{"formula": "amorphous In₂O₃ (a-In₂O₃)", "case": "O atom (bonded to 4 In; 2.02 Å from the defect) at interstitial H (charge +1; as a hydroxyl; nearest metals In at 2.4 Å, In at 2.4 Å, In at 2.5 Å, In at 2.7 Å and In at 3.5 Å)", "xc": "LAK on r2SCAN geometries", "remark": "such values missed their lab check; a learned potential made the glass; the structure isn't a minimum in HSE06", "nuclear quadrupole coupling constant C_Q of ¹⁷O [MHz]": 1.88}
{"formula": "amorphous In-Ga-O with In:Ga = 1:1", "case": "O atom (bonded to 3 In at 2.03 to 2.10 Å), quenched structure 7, no defects", "xc": "r²SCAN", "remark": "such values missed their lab check; a learned potential made the glass", "nuclear quadrupole coupling constant C_Q of ¹⁷O [MHz]": 4.65, "EFG tensor asymmetry": 0.61}
{"formula": "product complex for the gas-phase ligand-exchange reaction NbH₃Cl₂ + AlH₃ → NbH₄Cl + AlH₂Cl", "case": "2S+1 = 1", "xc": "r2SCAN-D4//ωB97X-D3(BJ)", "remark": "not checked against measurements", "enthalpy relative to the separated reactants at 298 K [kJ mol⁻¹]": -146.2}
{"formula": "wurtzite ZnO", "sg": "P63mc", "case": "Ag on Zn's site next to Li on Zn's site, in its lowest form at each charge", "xc": "DD-r2SCAN", "remark": "not checked against measurements", "acceptor ionization energy (0/-) [eV]": 1.08, "dε(0/-1)/dP, referenced to the VBM [meV/GPa]": -9, "pressure dependence of the (0/-1) level depth below E_C, d(E_C − E_T)/dP [meV/GPa]": 25}
{"formula": "one adsorbed copper atom at a step with a triangular microfacet (B type) on the (0001) surface of zirconium", "xc": "RPBE", "remark": "the program warned about an electronic state; the slab's magnetism may be an artefact", "energy at the lower step edge relative to the terrace [eV]": -0.348}
{"formula": "the aqueous cleavage of the Sn-N bond of SnF3-NHSn(OH)3 (a cluster model of the oxidised surface of a nitride of Sn) by HCl", "case": "3 further explicit waters, etchant at 1 mol/L, its parts already together, a path on which the metal first binds the new group", "xc": "PBE0-D3(BJ)/SMD//B3LYP-D4", "remark": "this method missed its lab check; no saddle was found, so a constrained structure stands in for it; includes the metal's uptake of water; the metal may hold too few waters; forms with a further bridge, which can be much lower, were left out", "Gibbs energy at 25 °C of the second transition state, where the tin–nitrogen bond breaks, referenced to infinitely separated reactants [kJ mol⁻¹]": -103.5}
{"formula": "zinc-blende GaSb", "sg": "F-43m", "case": "Er on Ga's site, neutral, Er relaxed off the site, like an interstitial beside a vacancy", "xc": "r2SCAN + T-matrix and Boltzmann transport", "remark": "this method missed its lab check", "defect density required to reduce the lattice thermal conductivity by 10% at room temperature [cm^-3]": 1.2e+18, "defect density required to reduce the lattice thermal conductivity by 50% at room temperature [cm^-3]": 2.4e+19}
{"formula": "SiTi", "sg": "Pnma", "case": "isolated [001] nanowire with a diameter of 1.06 nm, made, 30 atoms per unit cell, composition Ti₁₅Si₁₅", "xc": "r²SCAN", "fraction of bulk bonds broken in the ideal cut (bond cutoff 3.08 Å) [%]": 22, "share of atoms with fewer nearest neighbours than in the bulk (ideal cut) [%]": 73}
{"formula": "Si₂Cl₆ adsorbed on hydroxylated m-HfO₂(001), 7.6 bridging OH nm⁻²", "case": "molecular adsorption, coverage 0.95 nm⁻²", "xc": "r2SCAN+rVV10", "remark": "partly dissociated, with a bond stretched by over 18%", "surface deformation energy [eV]": 1.42, "E(adsorbate in adsorbed geometry) − E(relaxed free adsorbate) [eV]": 2.97, "interaction energy of adsorbate and substrate frozen in their adsorbed geometries [eV]": -6.56, "adsorption energy contribution from nonlocal vdW correlation [eV]": -0.80}
{"formula": "amorphous InGaZnO₄ (a-InGaZnO₄)", "case": "O atom (bonded to 1 In, 2 Ga and 1 Zn; 3.20 Å from the defect) at an O vacancy holding one H (charge -1; as H on metal; the missing O was bonded to 1 In, 1 Ga and 1 Zn; nearest metals Ga at 1.7 Å, Zn at 1.7 Å, In at 2.4 Å, Ga at 2.6 Å and In at 2.9 Å)", "xc": "LAK on r2SCAN geometries", "remark": "such values missed their lab check; a learned potential made the glass; it may ionize in a larger cell; metals trap two of the electrons, and in HSE06 such forms are almost never as stable as charge +1", "nuclear quadrupole coupling constant C_Q of ¹⁷O [MHz]": 3.12}
{"formula": "bare Al(111)", "case": "band of the rock of CH3 bonded to N (the highest in wavenumber of 3 such; one mode per cell) at the reacting site before the step SiMe3* → SiMe2* + Me* (earlier: SiMe3(NMe2) dissociates at its bond to NMe2), 1.1 nm² cell", "xc": "r2SCAN+rVV10", "remark": "not checked against measurements", "integrated IR absorption intensity per cell, polarised along the surface normal [km/mol]": 1.5}
{"formula": "C on O's site with added F near the interface of amorphous SiO2 on amorphous InGaZnO4", "case": "1.7 Å into the amorphous InGaZnO4 from interface 1", "xc": "r²SCAN", "remark": "one site in one model; includes a wider rearrangement of the stack; the passivant doesn't stay bonded at the defect; an unsure charge correction; not checked against measurements", "fluorine binding energy (positive when bound, relative to the free atom) for a charge-conserving reaction at q = +3 [eV]": 4.86}